compound  symmetry  system  theory  remark  result
CdZnSeTe  P3m1  +1% biaxial strain in the (0001) plane  PET-OMat-S (machine-learned potential)  -  volume 30.2 A^3/atom
V3Fe3Ga2C2  P-4m2  -  MACE-MPA-0 (machine-learned potential)  -  volume 11.5 A^3/atom
tetragonal CaZn₅O₆  P-4m2, no. 115  -  DFT-PBE  -  heat of formation -1.64 eV/atom
monoclinic SnGeSi₂O₈  C2, no. 5  +1% biaxial strain in the (010) plane  DFT-PBE  -  strain energy E_s 0.097 meV atom⁻¹; average in-plane stress (tensile positive) 0.381 GPa
orthorhombic ordered NiP₀.₅As₀.₅  Amm2, no. 38  Amm2 order with 61% unlike pairs  DFT-PBEsol  -  D_calc 7.120 g cm⁻³; mean nearest-neighbour distance 2.358 Å; lattice parameter a 4.907 Å; b-axis length 3.500 Å; lattice parameter c 18.19 Å
hcp Ru  P63/mmc  +3.38% shear strain between [0001] and [1-100]  MACE-MPA-0 (machine-learned potential)  without LO-TO splitting  highest-frequency Γ mode without LO–TO splitting 211 1/cm
ReSeTe  -  2D sheet  DFT-PBEsol  -  electronic DOS in a window of about ±0.2 eV centered on the Fermi energy 0.911 states/eV per atom
RbLiF2  C2/c  +2% uniaxial strain along [100]  DFT-PBE  doubtful  direction-averaged hole mass m_h (harmonic mean) 6.326 mₑ